Sb4Te3 (R-3m), Mn substituting for Sb (site 4 of 4), 3.12% Mn by HSE06 hybrid DFT (remark: doubtful: the moment doesn't fit the electron count, so bands are partly filled on this k-mesh) → calculated E_gap (HOMO-LUMO) 0.000 eV, net μ_spin per cell 4.518 μ_B, max. atomic spin moment ms 4.472 μ_B
PtSe8Sn2Ti (P3m1) by r2SCAN meta-GGA → calculated E_gap (HOMO-LUMO) 0.048 eV
Nb3Se5 (P1), neutral vacancy on the Se sublattice (VSe) (site 7 of 10), 48-site supercell by optB88-vdW → calculated E_gap (HOMO-LUMO) 0.000 eV
ordered InAs0.375Sb0.625 (R3m), neutral vacancy on the In sublattice (VIn) (site 2 of 8), 48-site supercell by B3LYP (remark: doubtful) → calculated E_gap (HOMO-LUMO) 0.000 eV, net μ_spin per cell 1 μ_B
zirconium triselenide (ZrSe3) (P21/m), Ge at the Se position (GeSe) (site 2 of 3), 1 out of 24 by DFT-LDA → calculated E_gap (HOMO-LUMO) 0.000 eV
Al6AsPSb4 (P1), Se at the P position (SeP), 1 out of 4 by HSE06 hybrid DFT → calculated E_gap (HOMO-LUMO) 0.000 eV
As2B5N3 (Cm), Si at the As position (SiAs) (site 1 of 2), 1 out of 6 by r2SCAN+D3(BJ)+SOC → calculated E_gap (HOMO-LUMO) 0.000 eV
ordered In0.5Ga0.5P0.25Sb0.75 (P3m1), neutral P-on-In antisite defect (PIn) (next to 4 Sb), 32-site supercell by HSE06 hybrid DFT → calculated E_gap (HOMO-LUMO) 0.000 eV
CoTeI, sheet by r2SCAN+rVV10 → calculated E_gap (HOMO-LUMO) 0.000 eV
ordered MoS0.5Te1.5 (P-6m2), neutral Mo-on-Te antisite defect (MoTe) (site 3 of 3), 36-site supercell by M05-2X (remark: doubtful: the moment doesn't fit the electron count, so bands are partly filled on this k-mesh) → calculated E_gap (HOMO-LUMO) 0.000 eV, net μ_spin per cell 1 μ_B, max. atomic spin moment ms 0.362 μ_B
As2Ga2In5P5 (Cm), neutral vacancy on the As sublattice (VAs) (next to 3 Ga and 1 In), 42-site supercell by HSE06 hybrid DFT → calculated E_gap (HOMO-LUMO) 0.000 eV
Al6As5Sb (P3m1), Ti substituting for Al (site 6 of 6), 1 in 24 by HSE03 → calculated E_gap (HOMO-LUMO) 0.803 eV, net μ_spin per cell 1.004 μ_B, max. atomic spin moment ms 0.924 μ_B
LuNaO8Pd6 (Pm-3), neutral O self-interstitial (O_i), 32-site supercell by r2SCAN+D3(BJ)-ATM → calculated E_gap (HOMO-LUMO) 0.000 eV
AgCuIn2Se2Te2 (C2), neutral Se interstitial, 32-atom cell by GGA-PBEsol → calculated E_gap (HOMO-LUMO) 0.056 eV
Nb4Co5Sb5 (I-4), Zr substituting for Nb, 1 in 8 by HSE06 hybrid DFT → calculated E_gap (HOMO-LUMO) 0.000 eV
ordered PbSe0.5Te0.5 (Pmm2), neutral Te self-interstitial (Te_i), 32-site supercell by DFT-LDA → calculated E_gap (HOMO-LUMO) 0.000 eV